{"formula": "Al4P3N", "sg": "Amm2", "xc": "GGA-PBE", "lowest optical phonon at the zone centre (negative if imaginary) [cm⁻¹]": 101.1}